We ran LDA on LaYAl2O6 [R32] (remark: doubtful: it includes the strain energy of another functional's geometry) and found that its mixing enthalpy with respect to R-3c LaAlO3 and R-3c YAlO3 is 17.30 meV per atom.